{"compound": "(0001) rhombohedral Fe2Ir3 surface", "space_group": "R-3m", "system": "10.6-Å-thick slab", "method": "r2SCAN meta-GGA", "net magnetic moment [μB per atom]": 1.62}
{"compound": "(001) monoclinic RhNi5Cu6 surface", "space_group": "P2/m", "system": "18.4-Å-thick slab", "method": "DFT (PBEsol)", "net magnetic moment [μB per atom]": 0.12}
{"compound": "(11-20) rhombohedral Tl2MnSnCl6 surface", "space_group": "R-3", "system": "11.1-Å-thick slab", "method": "r2SCAN+rVV10", "remark": "not the ground state", "net magnetic moment [μB per atom]": 0.50}
{"compound": "Ba2CoN2", "space_group": "I4/mmm", "system": "(001) surface, 6.3 Å film", "method": "DFT (PBEsol)", "net magnetic moment [μB per atom]": 0.20}